Q: What does r2SCAN meta-GGA give for a hafnium–beryllium defect pair (Hf(Ga)–Be(Ga)) in β-Ga₂O₃ in C2/m, No. 12 (minimum-energy configuration at every charge state) (remark: not checked against measurements)?
A: The algebraically smallest eigenvalue of Pij, the elastic dipole tensor, in the 0 charge state (positive if the crystal expands) is -2.5 eV, the intermediate eigenvalue of the elastic dipole tensor in charge state 0 (positive for lattice expansion) is -1.0 eV and the largest eigenvalue of the defect force-dipole tensor at charge 0 (positive when the defect expands the lattice) is -0.5 eV.

Q: What does HSE06 hybrid DFT give for a tantalum–carbon defect pair (Ta(Hf)–C(O)) in HfZrO₄ in Pc, No. 7 (chemically ordered alloy, most stable configuration at every charge state) (remark: not checked against measurements)?
A: The lowest principal value of the elastic dipole tensor for q = +3, EF = E_VBM (positive = expansive) is 0.0 eV, the elastic dipole tensor, middle principal component, q = +3, EF at VBM, positive if the defect expands the lattice is 7.3 eV and the highest elastic dipole principal value for the defect with charge +3, Fermi level at the top of the valence band (expansion positive) is 10.8 eV.

Q: What does DD-r²SCAN give for Mo on Sn's site in rutile SnO2 in P42/mnm (in its lowest form at each charge) (remark: the supercell may bias an open shell's anisotropy; not checked against measurements)?
A: The algebraically smallest eigenvalue of Pij, the elastic dipole tensor, in the 0 charge state (positive if the crystal expands) is -2.5 eV, the intermediate eigenvalue of the elastic dipole tensor in charge state 0 (positive for lattice expansion) is -2.5 eV and the largest eigenvalue of the defect force-dipole tensor at charge 0 (positive when the defect expands the lattice) is -0.1 eV.

Q: What does HSE06 hybrid DFT give for Si on Ga's site next to a vacancy of As in zinc-blende GaAs in F-43m (in its lowest form at each charge) (remark: the pair may not be bound)?
A: The lowest principal value of the elastic dipole tensor for q = +2, EF = E_VBM (positive = expansive) is 1.8 eV, the elastic dipole tensor, middle principal component, q = +2, EF at VBM, positive if the defect expands the lattice is 1.8 eV and the highest elastic dipole principal value for the defect with charge +2, Fermi level at the top of the valence band (expansion positive) is 3.0 eV.

Task: estimate the HSE06 hybrid DFT result for Be on Si's site next to Ga on Si's site in 4H-SiC in P63mc (in its lowest form at each charge) (remark: the spin is unsure; not checked against measurements).
Answer: algebraically smallest eigenvalue of Pij, the elastic dipole tensor, in the 0 charge state (positive if the crystal expands) -5.1 eV, intermediate eigenvalue of the elastic dipole tensor in charge state 0 (positive for lattice expansion) 7.7 eV and largest eigenvalue of the defect force-dipole tensor at charge 0 (positive when the defect expands the lattice) 12.7 eV

Task: estimate the DD-r²SCAN result for a hydrogen–scandium defect pair (Hᵢ–Sc(Hf)) in monoclinic HfO₂ in P2₁/c, No. 14 (minimum-energy configuration at every charge state) (remark: the supercell may bias an open shell's anisotropy; not checked against measurements).
Answer: lowest principal value of the elastic dipole tensor for q = +1, EF = E_VBM (positive = expansive) -2.9 eV, elastic dipole tensor, middle principal component, q = +1, EF at VBM, positive if the defect expands the lattice 0.3 eV and highest elastic dipole principal value for the defect with charge +1, Fermi level at the top of the valence band (expansion positive) 7.8 eV

Q: What does DD-r²SCAN give for a hafnium–gallium defect pair (Hf(Al)–Ga(Al)) in theta-Al₂O₃ (minimum-energy configuration at every charge state) (remark: not checked against measurements)?
A: The lowest principal value of the elastic dipole tensor for q = +1, EF = E_VBM (positive = expansive) is 15.6 eV, the elastic dipole tensor, middle principal component, q = +1, EF at VBM, positive if the defect expands the lattice is 18.3 eV and the highest elastic dipole principal value for the defect with charge +1, Fermi level at the top of the valence band (expansion positive) is 20.6 eV.

Task: estimate the HSE06 hybrid DFT result for a hafnium–aluminum defect pair (Hf(Y)–Al(Y)) in cubic Y₂O₃ in Ia-3, No. 206 (minimum-energy configuration at every charge state) (remark: not checked against measurements).
Answer: lowest principal value of the elastic dipole tensor for q = -1, EF = E_VBM (positive = expansive) -8.2 eV, elastic dipole tensor, middle principal component, q = -1, EF at VBM, positive if the defect expands the lattice 2.4 eV and highest elastic dipole principal value for the defect with charge -1, Fermi level at the top of the valence band (expansion positive) 4.2 eV

Task: estimate the DD-r²SCAN result for a nitrogen–gold defect pair (N(Si)–Au(Si)) in diamond cubic Si (minimum-energy configuration at every charge state).
Answer: lowest principal value of the elastic dipole tensor for q = +1, EF = E_VBM (positive = expansive) -21.7 eV, elastic dipole tensor, middle principal component, q = +1, EF at VBM, positive if the defect expands the lattice -13.5 eV and highest elastic dipole principal value for the defect with charge +1, Fermi level at the top of the valence band (expansion positive) 1.5 eV

Q: What does HSE06 hybrid DFT give for an oxygen–molybdenum defect pair (Oᵢ–Mo(In)) in bixbyite In₂O₃ (minimum-energy configuration at every charge state) (remark: not checked against measurements)?
A: The lowest principal value of the elastic dipole tensor for q = +3, EF = E_VBM (positive = expansive) is 4.2 eV, the elastic dipole tensor, middle principal component, q = +3, EF at VBM, positive if the defect expands the lattice is 7.3 eV and the highest elastic dipole principal value for the defect with charge +3, Fermi level at the top of the valence band (expansion positive) is 10.7 eV.

Q: What does r2SCAN meta-GGA give for a zinc–germanium defect pair (Zn(Ga)–Ge(Ga)) in alpha-GaN (minimum-energy configuration at every charge state) (remark: not checked against measurements)?
A: The algebraically smallest eigenvalue of Pij, the elastic dipole tensor, in the 0 charge state (positive if the crystal expands) is 0.2 eV, the intermediate eigenvalue of the elastic dipole tensor in charge state 0 (positive for lattice expansion) is 0.4 eV and the largest eigenvalue of the defect force-dipole tensor at charge 0 (positive when the defect expands the lattice) is 0.8 eV.

Q: What does r2SCAN meta-GGA give for the cobalt interstitial (Coᵢ) in cubic BN in F-43m, No. 216 (in the most stable geometry along its diffusion pathway) (remark: a rival form or path lies close; not checked against measurements)?
A: The lowest principal value of the elastic dipole tensor for q = +1, EF = E_VBM (positive = expansive) is 28.3 eV, the elastic dipole tensor, middle principal component, q = +1, EF at VBM, positive if the defect expands the lattice is 41.2 eV and the highest elastic dipole principal value for the defect with charge +1, Fermi level at the top of the valence band (expansion positive) is 41.2 eV.

Q: What does r2SCAN meta-GGA give for Zr on Si's site next to interstitial O in α-quartz SiO2 in P3221 (in its lowest form at each charge) (remark: not checked against measurements)?
A: The algebraically smallest eigenvalue of Pij, the elastic dipole tensor, in the 0 charge state (positive if the crystal expands) is 3.2 eV, the intermediate eigenvalue of the elastic dipole tensor in charge state 0 (positive for lattice expansion) is 8.7 eV and the largest eigenvalue of the defect force-dipole tensor at charge 0 (positive when the defect expands the lattice) is 10.9 eV.

Q: What does DD-r²SCAN give for a scandium–oxygen defect pair (Sc(Al)–O(N)) in wurtzite AlN (minimum-energy configuration at every charge state) (remark: not checked against measurements)?
A: The lowest principal value of the elastic dipole tensor for q = -1, EF = E_VBM (positive = expansive) is 9.9 eV, the elastic dipole tensor, middle principal component, q = -1, EF at VBM, positive if the defect expands the lattice is 19.8 eV and the highest elastic dipole principal value for the defect with charge -1, Fermi level at the top of the valence band (expansion positive) is 22.1 eV.

Task: estimate the r2SCAN meta-GGA result for interstitial K in rutile GeO2 in P42/mnm (in the lowest form on its migration path) (remark: not checked against measurements).
Answer: lowest principal value of the elastic dipole tensor for q = +1, EF = E_VBM (positive = expansive) 13.9 eV, elastic dipole tensor, middle principal component, q = +1, EF at VBM, positive if the defect expands the lattice 44.5 eV and highest elastic dipole principal value for the defect with charge +1, Fermi level at the top of the valence band (expansion positive) 44.5 eV

Q: What does r2SCAN meta-GGA give for a hydrogen–zinc defect pair (Hᵢ–Zn(Cu)) in cuprite Cu₂O (minimum-energy configuration at every charge state) (remark: the supercell may bias an open shell's anisotropy; not checked against measurements)?
A: The lowest principal value of the elastic dipole tensor for q = -1, EF = E_VBM (positive = expansive) is -8.1 eV, the elastic dipole tensor, middle principal component, q = -1, EF at VBM, positive if the defect expands the lattice is -6.0 eV and the highest elastic dipole principal value for the defect with charge -1, Fermi level at the top of the valence band (expansion positive) is -3.4 eV.

Task: estimate the HSE06 hybrid DFT result for a vacancy–cadmium defect pair (V(Be)–Cd(Be)) in α-BeO (in the most stable geometry along its diffusion pathway) (remark: a rival form or path lies close; not checked against measurements).
Answer: lowest principal value of the elastic dipole tensor for q = -2, EF = E_VBM (positive = expansive) 18.1 eV, elastic dipole tensor, middle principal component, q = -2, EF at VBM, positive if the defect expands the lattice 32.5 eV and highest elastic dipole principal value for the defect with charge -2, Fermi level at the top of the valence band (expansion positive) 35.2 eV

Q: What does DD-r²SCAN give for Te on O's site in wurtzite ZnO in P63mc (in its lowest form at each charge) (remark: not checked against measurements)?
A: The lowest principal value of the elastic dipole tensor for q = +1, EF = E_VBM (positive = expansive) is 17.8 eV, the elastic dipole tensor, middle principal component, q = +1, EF at VBM, positive if the defect expands the lattice is 23.9 eV and the highest elastic dipole principal value for the defect with charge +1, Fermi level at the top of the valence band (expansion positive) is 23.9 eV.

Task: estimate the r2SCAN meta-GGA result for a hydrogen–vacancy defect pair (Hᵢ–V(Al)) in zinc-blende AlAs (minimum-energy configuration at every charge state) (remark: not checked against measurements).
Answer: lowest principal value of the elastic dipole tensor for q = -2, EF = E_VBM (positive = expansive) -3.7 eV, elastic dipole tensor, middle principal component, q = -2, EF at VBM, positive if the defect expands the lattice -1.3 eV and highest elastic dipole principal value for the defect with charge -2, Fermi level at the top of the valence band (expansion positive) -1.3 eV

Q: What does r2SCAN meta-GGA give for a titanium–aluminum defect pair (Ti(Hf)–Al(Si)) in zircon-type HfSiO₄ (minimum-energy configuration at every charge state) (remark: the supercell may bias an open shell's anisotropy; not checked against measurements)?
A: The lowest principal value of the elastic dipole tensor for q = +1, EF = E_VBM (positive = expansive) is -5.5 eV, the elastic dipole tensor, middle principal component, q = +1, EF at VBM, positive if the defect expands the lattice is -3.2 eV and the highest elastic dipole principal value for the defect with charge +1, Fermi level at the top of the valence band (expansion positive) is 5.2 eV.

Q: What does DFT (PBEsol) give for interstitial Si in rhombohedral LaAlO3 in R-3c (in the lowest form on its migration path) (remark: rough, as the host's stress is far from linear; depends on the cell's size; a rival form or path lies close; not checked against measurements)?
A: The lowest principal value of the elastic dipole tensor for q = +4, EF = E_VBM (positive = expansive) is 15.2 eV, the elastic dipole tensor, middle principal component, q = +4, EF at VBM, positive if the defect expands the lattice is 28.3 eV and the highest elastic dipole principal value for the defect with charge +4, Fermi level at the top of the valence band (expansion positive) is 54.7 eV.

Q: What does DD-r²SCAN give for antimony on the boron site (Sb(B)) in cubic BAs in F-43m, No. 216 (minimum-energy configuration at every charge state) (remark: not checked against measurements)?
A: The algebraically smallest eigenvalue of Pij, the elastic dipole tensor, in the 0 charge state (positive if the crystal expands) is 19.5 eV, the intermediate eigenvalue of the elastic dipole tensor in charge state 0 (positive for lattice expansion) is 19.5 eV and the largest eigenvalue of the defect force-dipole tensor at charge 0 (positive when the defect expands the lattice) is 29.1 eV.

Task: estimate the HSEsol result for a lanthanum–fluorine defect pair (La(Zr)–F(O)) in tetragonal ZrSiO₄ in I4₁/amd, No. 141 (minimum-energy configuration at every charge state) (remark: the supercell may bias an open shell's anisotropy; not checked against measurements).
Answer: lowest principal value of the elastic dipole tensor for q = +1, EF = E_VBM (positive = expansive) 20.7 eV, elastic dipole tensor, middle principal component, q = +1, EF at VBM, positive if the defect expands the lattice 26.4 eV and highest elastic dipole principal value for the defect with charge +1, Fermi level at the top of the valence band (expansion positive) 32.5 eV

Q: What does DFT (PBEsol) give for S on Ta's site in Ta in Im-3m (remark: this method missed its lab check)?
A: The lowest principal value of the force dipole tensor (positive when it dilates the crystal) is -2.5 eV, the median of the three elastic dipole tensor eigenvalues (positive when the crystal tends to expand) is -2.5 eV and the largest principal value of the elastic dipole tensor (positive for lattice expansion) is -1.5 eV.